Simulation summary

We ran r2SCAN+rVV10 on C₁₃H₁₃CuKN₂O₃S [#2] and found that its n(K 3p) per atom summed over filled states is 6.0, its band center ε_3p − E_VBM of occupied K states is -12.47 eV, its n(Cu 3d) per atom summed over filled states is 9.3, its band center ε_3d − E_VBM of occupied Cu states is -2.45 eV, its n(C 2p) per atom summed over filled states is 2.7 and its band center ε_2p − E_VBM of occupied C states is -5.19 eV.

When CrPaGe2O8 [I-4m2] is calculated with r2SCAN+U, the n(Cr 3d) per atom summed over filled states is 3.9, the band center ε_3d − E_VBM of occupied Cr states is -2.08 eV, the n(Pa 6d) per atom summed over filled states is 1.5, the band center ε_6d − E_VBM of occupied Pa states is -3.61 eV, the n(Pa 5f) per atom summed over filled states is 1.4 and the band center ε_5f − E_VBM of occupied Pa states is -2.31 eV.

When CaNi2RhB [P4/mmm] is calculated with r²SCAN, the n(Ni 3d) per atom summed over filled states is 8.9, the Ni 3d-band center vs. E_F (occupied states) is -1.90 eV, the n(Rh 4d) per atom summed over filled states is 8.5, the Rh 4d-band center vs. E_F (occupied states) is -2.73 eV, the n(B 2p) per atom summed over filled states is 2.8 and the B 2p-band center vs. E_F (occupied states) is -4.38 eV.

When Zr₃NiPt₂Zn₂Al [#38] is calculated with r²SCAN, the n(Zr 4d) per atom summed over filled states is 3.2, the Zr 4d-band center vs. E_F (occupied states) is -2.57 eV, the n(Ni 3d) per atom summed over filled states is 8.9, the Ni 3d-band center vs. E_F (occupied states) is -2.02 eV, the n(Pt 5d) per atom summed over filled states is 8.9 and the Pt 5d-band center vs. E_F (occupied states) is -4.20 eV.

When Ti₆InSn [#38] is calculated with r²SCAN, the n(Ti 3d) per atom summed over filled states is 2.9, the Ti 3d-band center vs. E_F (occupied states) is -1.19 eV, the n(In 5s) per atom summed over filled states is 1.2, the In 5s-band center vs. E_F (occupied states) is -6.26 eV, the n(In 5p) per atom summed over filled states is 2.8 and the In 5p-band center vs. E_F (occupied states) is -2.36 eV.

We ran r²SCAN on Ca₁₃Al₁₄ [#12] and found that its n(Al 3p) per atom summed over filled states is 2.9 and its Al 3p-band center vs. E_F (occupied states) is -1.97 eV.

We ran r²SCAN on Y₄InAlO [#63] and found that its n(Al 3p) per atom summed over filled states is 2.6, its Al 3p-band center vs. E_F (occupied states) is -1.42 eV, its n(O 2p) per atom summed over filled states is 4.9 and its O 2p-band center vs. E_F (occupied states) is -6.12 eV.

When Ba₂Ir₂In₃Sn [#8] is calculated with r²SCAN, the n(In 5p) per atom summed over filled states is 2.3, the In 5p-band center vs. E_F (occupied states) is -2.78 eV, the n(Sn 5s) per atom summed over filled states is 1.5, the Sn 5s-band center vs. E_F (occupied states) is -7.54 eV, the n(Sn 5p) per atom summed over filled states is 2.9 and the Sn 5p-band center vs. E_F (occupied states) is -2.97 eV.

We ran r²SCAN on CoPd₂Cu [#166] and found that its n(Co 3d) per atom summed over filled states is 7.6, its Co 3d-band center vs. E_F (occupied states) is -2.82 eV, its n(Pd 4d) per atom summed over filled states is 9.3, its Pd 4d-band center vs. E_F (occupied states) is -3.18 eV, its n(Cu 3d) per atom summed over filled states is 9.8 and its Cu 3d-band center vs. E_F (occupied states) is -2.46 eV.

When C₁₆H₂₈N₂O₅S [#1] is calculated with r2SCAN+rVV10, the n(N 2p) per atom summed over filled states is 3.7, the band center ε_2p − E_VBM of occupied N states is -3.79 eV, the n(S 3p) per atom summed over filled states is 2.7 and the band center ε_3p − E_VBM of occupied S states is -4.46 eV.

We ran r²SCAN on Y3RuIn3Sn2 [P-62m] and found that its n(Y 4d) per atom summed over filled states is 2.0, its Y 4d-band center vs. E_F (occupied states) is -2.16 eV, its n(Ru 4d) per atom summed over filled states is 7.5, its Ru 4d-band center vs. E_F (occupied states) is -1.59 eV, its n(In 5s) per atom summed over filled states is 1.1 and its In 5s-band center vs. E_F (occupied states) is -6.00 eV.

We ran r²SCAN on Ir₂AgSn₄ [#166] and found that its n(Ir 5d) per atom summed over filled states is 8.2, its Ir 5d-band center vs. E_F (occupied states) is -2.74 eV, its n(Ag 4d) per atom summed over filled states is 9.8, its Ag 4d-band center vs. E_F (occupied states) is -5.00 eV, its n(Sn 5s) per atom summed over filled states is 1.4 and its Sn 5s-band center vs. E_F (occupied states) is -7.62 eV.